Simulation summary

Within r2SCAN+D3(BJ), a CS3Y4(100) slab [I4/mmm, tetragonal] (5.4-Å-thick slab) is found to have a work function Φ of 2.42 eV.
A tungsten-on-copper substitution in 3R-CuLaO2 (sublattice concentration 1/8) was studied in GGA-PBEsol, where its net μ_spin per cell equals 1 Bohr magnetons.
Sc substituting for Al (site 1 of 2) in D022 TiAl3 [I4/mmm] (1 in 27) was studied in r2SCAN+SOC, where its substitution energy E_sub equals 0.57 eV.
Within PET-OMAD-S (machine-learned potential), CuPt2Ru5Zn2 [C2, monoclinic] is found to have a formation energy per atom of 0.09 eV atom⁻¹.
Within r²SCAN, Ge4Ni7 [P-6m2, hexagonal] is found to have a DOS near E_F (about ±0.4 eV) of 0.525 states/eV per atom.
The (101) surface of Hf2MnB2 [P4/mbm] (7.3 Å film) was studied in SevenNet-l3i5 (machine-learned potential), where its surface energy equals 2.92 J m-2.
Within GGA-PBEsol, a neutral vacancy on the sulfur sublattice (site 2 of 4) in a sheet of Hf3PtS8 (36-atom host supercell) is found to have an EA of 4.94 eV.
BPt2Yb [P6222, hexagonal] was studied in HSE06, where its DOS near E_F (about ±0.4 eV) equals 0.755 states/eV per atom.
Within HSE06+D3(BJ), a bromine-on-selenium substitution (6-fold site) in Sb10Se3 [R-3m, rhombohedral] (sublattice concentration 1/12) (remark: doubtful: it includes the strain energy of another functional's geometry) is found to have a substitution energy E_sub of 0.46 eV.
A cobalt-on-manganese substitution (8-fold site) in Fe5Ge3Mn [P-31m, trigonal] (sublattice concentration 1/4) was studied in GGA-PBEsol (remark: doubtful), where its substitution energy E_sub equals -0.25 eV.
Within optB86b-vdW, a NbPdSi(010) slab [Pnma, orthorhombic] (9.4-Å-thick slab) (remark: doubtful: it includes the strain energy of another functional's geometry) is found to have a surface energy of 2.61 J m-2.
A manganese-on-cobalt substitution (next to 5 Si and 3 V) in Co2Si3V [R3m, rhombohedral] (sublattice concentration 1/8) was studied in r²SCAN, where its DOS near E_F (about ±0.4 eV) equals 0.594 states/eV per atom.
Within LDA, the (100) surface of Tl2CdGeS4 [I-42m] (7.7 Å film) (remark: doubtful: it includes the strain energy of another functional's geometry) is found to have a surface energy of 0.30 J m-2.
Within HSE06, a cadmium-on-sodium substitution in Na2O13Ti6 [C2/m, monoclinic] (sublattice concentration 1/4) is found to have a theoretical largest energy gap near the Fermi level of 3.417 eV, a theoretical gap between the highest occupied and lowest unoccupied levels of 1.299 eV, a net μ_spin per cell of 1 Bohr magnetons and a largest atomic spin magnetic moment of 0.658 Bohr magnetons. In the lab, undoped Na2O13Ti6 (C2/m) shows a band gap of 3.5 eV (powder).
Al2Pd5Pu [C2/m, monoclinic] was studied in r²SCAN, where its DOS near E_F (about ±0.4 eV) equals 0.463 states/eV per atom and its largest atomic spin magnetic moment equals 4.919 Bohr magnetons.
A neutral arsenic antisite on the selenium site in AsSc2Se [P4/mmm, tetragonal] (supercell size: 32 atoms, reference: pure elements) was studied in LDA (remark: doubtful: it includes the strain energy of another functional's geometry), where its E_f equals 0.54 eV.